{"formula": "wurtzite AlN", "sg": "P63mc", "case": "Os on Al's site, charge -2, spin 3/2, about C3v symmetry, nucleus: Os with 4 N at 2.10 to 2.21 Å, part of the defect and with the most spin", "xc": "hybrid DFT (HSE06)", "remark": "transition-metal guests' couplings missed their lab check; much of the isotropic part may be the PAW potential's error; the PAW potential made test molecules' isotropic parts too large; the orbital term is left out, and may be large; the isotropic part lacks core polarization; in a test radical the isotropic part was over 25% off the all-electron value", "¹⁸⁹Os A-tensor principal component of least magnitude [MHz]": 4.39, "principal value of A(¹⁸⁹Os) of intermediate magnitude [MHz]": -26.0, "largest-magnitude principal value of A(¹⁸⁹Os) [MHz]": -26.0}
{"formula": "rutile TiO2", "case": "substitutional Os on the Ti site, charge -1, spin 1/2, about C2h symmetry, nucleus: Os with 6 O at 2.00 to 2.06 Å, part of the defect and with the most spin", "xc": "hybrid DFT (HSE06)", "remark": "transition-metal guests' couplings missed their lab check; much of the isotropic part may be the PAW potential's error; the PAW potential made test molecules' isotropic parts too large; the orbital term is left out, and may be large; the isotropic part lacks core polarization; in a test radical the isotropic part was over 25% off the all-electron value", "¹⁸⁹Os A-tensor principal component of least magnitude [MHz]": -251, "principal value of A(¹⁸⁹Os) of intermediate magnitude [MHz]": -254, "largest-magnitude principal value of A(¹⁸⁹Os) [MHz]": -486}